Simulation summary

PBE+D3(BJ) predicts that a free-standing 2D crystal of SiTe2 [P-3m1] (5 layers) has a mean distance to the nearest neighbour of 2.713 Å, a height between the outermost atoms of 29.29 Å and a mean spacing of the layers of 6.505 Å.
PET-OMAD-S (machine-learned potential) gives Mg3CdHgSSe4 [Pm] a volume of 26.3 Å³ per atom.
r²SCAN gives Cu substituting for Ni in B20 NiSi [P213] (25% Cu) a density of states within about 0.4 eV of the Fermi level of 0.403 states/eV per atom.
LDA gives a neutral As vacancy in CuAu-ordered InAlAs2 [P-4m2] (under +2% of biaxial strain in the (001) plane, 32-atom cell) (remark: doubtful) a net spin moment of the cell of 0.000 μB and a largest spin moment on one atom of 0.000 μB.
optB88-vdW predicts that SiGe [P-3m1] (under -1.2% of biaxial strain in the (0001) plane) has a computed gap between filled and empty levels of 0.170 eV.
GFN1-xTB (tight binding) predicts that P substituting for S (site 1 of 3) in W2S3Se [P3m1] (8.33% P) has a computed widest gap near the Fermi level of 0.644 eV and a computed gap between filled and empty levels of 0.000 eV.
GGA-PBE gives neutral hydrogen at an interstitial site in Cu3Au-type HfRh3 (32-atom cell) a largest shift of a host atom of 0.020 Å.
optB86b-vdW predicts that Sb substituting for Si (site 3 of 5) in Sn2Ge5Si5 [Pm] (1 in 10) (remark: doubtful: it includes the strain energy of another functional's geometry) has a substitution energy of 0.55 eV.
GGA-PBE gives a film, in (11-20) orientation, of MgZnSe2 (about 10 Å thick, with O for the outermost Se) an ionization energy of 5.37 eV.
GGA-PBEsol predicts that the (11-20) surface plane of MgZn3O4 [R3m] (4.8 Å film) has an ionization energy of 5.72 eV.
GGA-PBE predicts that a neutral O vacancy (3-fold site) in MgV2O6 [C2/m] (27-atom cell, from the pure elements) has a formation energy of 4.30 eV.
GGA-PBE predicts that Sr3GaN3 [P63/m] has a bulk modulus of 61 GPa.